Formula & Space group & Functional & Remark & Result \\
\hline
La-Ag-Au compound La2Ag3Au2 & C2/m, No. 12 & r²SCAN & - & elastic stiffness C11 116 GPa; elastic stiffness C12 71.2 GPa; elastic stiffness C13 53.6 GPa; elastic stiffness C22 100 GPa; elastic stiffness C23 66.3 GPa; elastic stiffness C33 105 GPa \\
potassium iron chloride K2Fe2Cl7 & C2/m, No. 12 & r2SCAN+U+rVV10 & elastically unstable & elastic stiffness C11 25.2 GPa; elastic stiffness C12 3.6 GPa; elastic stiffness C13 10.7 GPa; elastic stiffness C22 8.7 GPa; elastic stiffness C23 6.8 GPa; elastic stiffness C33 17.1 GPa \\
Sr-Pd-Ga compound SrPdGa3 & Cmcm, No. 63 & r²SCAN & - & elastic stiffness C11 125 GPa; elastic stiffness C12 52.1 GPa; elastic stiffness C13 53.5 GPa; elastic stiffness C22 133 GPa; elastic stiffness C23 46.7 GPa; elastic stiffness C33 114 GPa \\
Ba3Sc2Ge4O14 & C2 & r²SCAN & - & elastic stiffness C11 146 GPa; elastic stiffness C12 70.5 GPa; elastic stiffness C13 64.4 GPa; elastic stiffness C22 155 GPa; elastic stiffness C23 65.6 GPa; elastic stiffness C33 157 GPa \\
strontium aluminum ruthenium oxide Sr4AlRuO8 & Cmmm, No. 65 & r²SCAN & - & elastic stiffness C44 72.4 GPa; elastic stiffness C55 82.2 GPa; elastic stiffness C66 72.2 GPa \\
Mo4MnSiB2 & I4/mcm, No. 140 & r²SCAN & - & elastic stiffness C11 438 GPa; elastic stiffness C12 172 GPa; elastic stiffness C13 194 GPa; elastic stiffness C33 394 GPa; elastic stiffness C44 193 GPa; elastic stiffness C66 146 GPa \\
Mg-Zr-Pt compound Mg2ZrPt3 & P-3m1, No. 164 & r²SCAN & - & elastic stiffness C11 203 GPa; elastic stiffness C12 123 GPa; elastic stiffness C13 98.9 GPa; elastic stiffness C33 228 GPa; elastic stiffness C44 20.2 GPa; elastic stiffness C14 28.7 GPa \\
La-Pt-Zn compound La2Pt6Zn & P-3m1, No. 164 & r²SCAN & - & elastic stiffness C11 243 GPa; elastic stiffness C12 107 GPa; elastic stiffness C13 118 GPa; elastic stiffness C33 187 GPa; elastic stiffness C44 25.6 GPa; elastic stiffness C14 12.9 GPa \\
Cs2Zn3S4 & Ibam & r2SCAN+rVV10 & - & elastic stiffness C44 24.0 GPa; elastic stiffness C55 20.0 GPa; elastic stiffness C66 25.9 GPa \\
rubidium lead bromide RbPb2Br5 & I4/mcm, No. 140 & r2SCAN+rVV10 & - & elastic stiffness C11 41.6 GPa; elastic stiffness C12 22.2 GPa; elastic stiffness C13 11.6 GPa; elastic stiffness C33 24.4 GPa; elastic stiffness C44 11.8 GPa; elastic stiffness C66 19.0 GPa \\
La4O3N & Cmmm, No. 65 & r²SCAN & - & elastic stiffness C11 214 GPa; elastic stiffness C12 73.3 GPa; elastic stiffness C13 107 GPa; elastic stiffness C22 254 GPa; elastic stiffness C23 73.8 GPa; elastic stiffness C33 219 GPa \\
scandium iron nickel phosphide ScFeNiP2 & I-4m2, No. 119 & r²SCAN & - & elastic stiffness C11 280 GPa; elastic stiffness C12 73.1 GPa; elastic stiffness C13 110 GPa; elastic stiffness C33 298 GPa; elastic stiffness C44 97.0 GPa; elastic stiffness C66 87.3 GPa \\